Simulation summary

According to r2SCAN meta-GGA, neutral antisite yttrium on the magnesium sublattice in Mg3Y3PtCuZn (#143) (27-atom supercell) has a mean radial displacement of the defect's first coordination shell (positive outward) of 0.072 Å and a maximum host-atom displacement of 0.155 Å. At the GGA-PBEsol level, neutral antisite indium on the niobium sublattice in NbFe2In (#225) (32-atom supercell) shows a mean radial displacement of the defect's first coordination shell (positive outward) of 0.035 Å and a maximum host-atom displacement of 0.035 Å. At the r2SCAN meta-GGA level, a neutral silicon vacancy (site 1 of 4) in SnGe11Si4 (#1) (32-atom supercell) shows a mean radial displacement of the defect's first coordination shell (positive outward) of -0.057 Å and a maximum host-atom displacement of 0.256 Å. At the HSE06 hybrid DFT level, a neutral fluorine vacancy (site 1 of 3) in InCrGaF6 (#5) (27-atom supercell) shows a mean radial displacement of the defect's first coordination shell (positive outward) of -0.182 Å and a maximum host-atom displacement of 1.088 Å. According to GGA-PBEsol, a neutral Cu-on-Mn antisite in Cu2MnGaSe4 (I-42m) (32-atom cell) has a mean radial displacement of the defect's first coordination shell (positive outward) of -0.056 Å and a maximum host-atom displacement of 0.061 Å. According to r2SCAN meta-GGA, neutral antisite germanium on the silicon sublattice in Ta4C2SiGe (#187) (32-atom supercell) has a mean radial displacement of the defect's first coordination shell (positive outward) of 0.024 Å and a maximum host-atom displacement of 0.025 Å. According to r2SCAN meta-GGA, neutral antisite zirconium on the aluminum sublattice in Zr3PdCu2Al3 (#157) (27-atom supercell) has a mean radial displacement of the defect's first coordination shell (positive outward) of 0.063 Å and a maximum host-atom displacement of 0.126 Å. At the GGA-PBEsol level, neutral antisite cobalt on the iron sublattice (site 2 of 4) in CoFe (#99) (32-atom supercell) shows a mean radial displacement of the defect's first coordination shell (positive outward) of 0.009 Å and a maximum host-atom displacement of 0.026 Å. At the r2SCAN meta-GGA level, neutral antisite palladium on the rhodium sublattice in LaRhPd2Al4 (#166) (32-atom supercell) shows a mean radial displacement of the defect's first coordination shell (positive outward) of 0.025 Å and a maximum host-atom displacement of 0.029 Å. At the GGA-PBEsol level, a neutral lanthanum vacancy in La6SnO12 (#148) (38-atom supercell) shows a mean radial displacement of the defect's first coordination shell (positive outward) of 0.343 Å and a maximum host-atom displacement of 0.559 Å. At the r2SCAN meta-GGA level, a neutral Rh vacancy in NiRh2Al3 (P-3m1) (36-atom cell) shows a mean radial displacement of the defect's first coordination shell (positive outward) of -0.083 Å and a maximum host-atom displacement of 0.092 Å. According to HSE06 hybrid DFT, a neutral indium vacancy (site 2 of 2) in VIn2AlO6 (#146) (40-atom supercell) has a mean radial displacement of the defect's first coordination shell (positive outward) of 0.137 Å and a maximum host-atom displacement of 0.233 Å. According to r2SCAN meta-GGA, neutral antisite selenium on the sulfur sublattice (site 5 of 5) in Pb5SnS5Se (#6) (24-atom supercell) has a mean radial displacement of the defect's first coordination shell (positive outward) of 0.047 Å and a maximum host-atom displacement of 0.096 Å. According to r2SCAN meta-GGA, neutral antisite zinc on the tin sublattice in BaSrZn2Sn2 (#164) (24-atom supercell) has a mean radial displacement of the defect's first coordination shell (positive outward) of -0.127 Å and a maximum host-atom displacement of 0.127 Å. According to r2SCAN meta-GGA, a neutral tungsten vacancy in W4MoO12 (#139) (34-atom supercell) has a mean radial displacement of the defect's first coordination shell (positive outward) of 0.011 Å and a maximum host-atom displacement of 3.141 Å. At the r2SCAN meta-GGA level, a neutral calcium vacancy (13-fold site) in Ca5In2 (#15) (28-atom supercell) shows a mean radial displacement of the defect's first coordination shell (positive outward) of -0.023 Å and a maximum host-atom displacement of 0.390 Å. At the r2SCAN meta-GGA level, neutral antisite phosphorus on the antimony sublattice (site 2 of 2) in In4P2AsSb (#8) (32-atom supercell) shows a mean radial displacement of the defect's first coordination shell (positive outward) of -0.172 Å and a maximum host-atom displacement of 0.237 Å. At the r2SCAN meta-GGA level, a neutral arsenic vacancy (next to 3 Rh and 6 Zr) in ZrRhAs (#157) (27-atom supercell) shows a mean radial displacement of the defect's first coordination shell (positive outward) of -0.086 Å and a maximum host-atom displacement of 0.226 Å. According to r2SCAN meta-GGA, a neutral nickel vacancy (site 2 of 3) in PdNi3Se6 (#146) (30-atom supercell) has a mean radial displacement of the defect's first coordination shell (positive outward) of -0.040 Å and a maximum host-atom displacement of 0.217 Å. At the r2SCAN meta-GGA level, a neutral As vacancy (site 2 of 7) in InGa4Al2As7 (R3m) (42-atom cell) shows a mean radial displacement of the defect's first coordination shell (positive outward) of -0.232 Å and a maximum host-atom displacement of 0.538 Å. At the r2SCAN meta-GGA level, neutral antisite zirconium on the indium sublattice in Zr2PdNi3In2 (#115) (32-atom supercell) (remark: doubtful: the result may have an error that comes from the set-up or the analysis) shows a mean radial displacement of the defect's first coordination shell (positive outward) of -0.043 Å. At the r2SCAN meta-GGA level, a neutral Cu vacancy in AuCu4In (F-43m) (24-atom cell) shows a mean radial displacement of the defect's first coordination shell (positive outward) of -0.077 Å and a maximum host-atom displacement of 0.114 Å. At the r2SCAN meta-GGA level, a neutral tantalum vacancy (site 1 of 3) in Ta5Mo (#123) (24-atom supercell) shows a mean radial displacement of the defect's first coordination shell (positive outward) of -0.072 Å and a maximum host-atom displacement of 0.088 Å. At the r2SCAN meta-GGA level, a neutral Ba-on-La antisite in BaLaPd2Sb2 (P-3m1) (24-atom cell) shows a mean radial displacement of the defect's first coordination shell (positive outward) of 0.059 Å and a maximum host-atom displacement of 0.079 Å. At the r2SCAN meta-GGA level, a neutral gallium vacancy in In9Ga2Sn (#47) (24-atom supercell) shows a mean radial displacement of the defect's first coordination shell (positive outward) of -0.087 Å and a maximum host-atom displacement of 0.761 Å. According to r2SCAN+rVV10, a neutral selenium vacancy (next to 2 Mo and 1 W) in WMo3S4Se4 (#25) (24-atom supercell) has a mean radial displacement of the defect's first coordination shell (positive outward) of -0.049 Å and a maximum host-atom displacement of 0.074 Å. At the GGA-PBEsol level, a neutral gadolinium vacancy in GdPd2O4 (#88) (28-atom supercell) shows a mean radial displacement of the defect's first coordination shell (positive outward) of 0.175 Å and a maximum host-atom displacement of 0.217 Å. At the r2SCAN meta-GGA level, a neutral nitrogen vacancy in Mo2N (#59) (24-atom supercell) shows a mean radial displacement of the defect's first coordination shell (positive outward) of -0.089 Å and a maximum host-atom displacement of 0.153 Å. According to r2SCAN+rVV10, neutral antisite molybdenum on the tellurium sublattice (site 2 of 5) in WMo3Se3Te5 (#1) (24-atom supercell) has a mean radial displacement of the defect's first coordination shell (positive outward) of -0.080 Å and a maximum host-atom displacement of 0.182 Å. According to r2SCAN meta-GGA, neutral antisite hafnium on the zirconium sublattice in Hf3Zr3PdSb2 (#157) (27-atom supercell) has a mean radial displacement of the defect's first coordination shell (positive outward) of -0.008 Å and a maximum host-atom displacement of 0.019 Å. At the GGA-PBEsol level, neutral antisite cobalt on the carbon sublattice in La2CoCuC (#123) (30-atom supercell) shows a mean radial displacement of the defect's first coordination shell (positive outward) of 0.235 Å and a maximum host-atom displacement of 0.824 Å. At the r2SCAN meta-GGA level, neutral antisite selenium on the gold sublattice in Au3TaSe4 (#215) (32-atom supercell) shows a mean radial displacement of the defect's first coordination shell (positive outward) of 0.281 Å and a maximum host-atom displacement of 0.302 Å.